DFT results

Within r2SCAN+rVV10, C8H13CdCl2N5O4 (space group #2) is found to have an elastic constant (C44) of 10.6 GPa, an elastic constant (C55) of 8.4 GPa, an elastic constant (C66) of 9.0 GPa, an elastic constant (C14) of -3.0 GPa, an elastic constant (C15) of 1.4 GPa and an elastic constant (C16) of -2.7 GPa.
Rb3Sc2CrS6 (space group #12) was studied in DFT-r2SCAN, where its energy above hull equals 20 meV/atom, its cohesive energy equals 4.34 eV/atom and its density equals 3.49 g/cm³.
SrPuCl4 (space group #15) was studied in r2SCAN+rVV10 shifted to the HSE06 gap, where its calculated onset above band gap equals 0.19 eV, its onset of direct absorption at 10 per μm equals 2.71 eV, its direct absorption at 589 nm equals 0.40 per μm and its efficiency of an ideal solar cell 0.5 μm thick by direct absorption equals 17.2 %.
Within DFT-r2SCAN, YAg2Zn5 (space group Immm) is found to have a permittivity at 633 nm (ε1) of -13 and a permittivity at 633 nm (ε2) of 16.
Au3Ge2Bi2 (space group C2/m) was studied in r2SCAN+rVV10, where its elastic constant (C44) equals 10.3 GPa, its elastic constant (C55) equals 13.4 GPa, its elastic constant (C66) equals 6.6 GPa, its elastic constant (C15) equals -14.8 GPa, its elastic constant (C25) equals -11.7 GPa and its elastic constant (C35) equals -0.3 GPa.
Fe5Co2 (space group C2/m) was studied in r2SCAN + spin-orbit coupling, where its orbital moments (spins along [0.30 0 1], Co) equals 0.071 μB and its orbital moments (spins along [−0.06 0 1], Co) equals 0.067 μB.
TiMoCo6 (space group #25) was studied in DFT-r2SCAN, where its resistivity times mean free path along worst axis equals 28.3 ×10⁻¹⁶ Ω m².
La2RhIr3Sb4 (space group #115) was studied in DFT-r2SCAN, where its plasma frequency equals 3.33 eV, its rms Fermi velocity equals 4.03 ×10⁵ m/s, its resistivity times mean free path equals 19.2 ×10⁻¹⁶ Ω m², its lowest plasma frequency equals 2.15 eV, its highest plasma frequency equals 3.79 eV and its resistivity times mean free path along best axis equals 15.4 ×10⁻¹⁶ Ω m².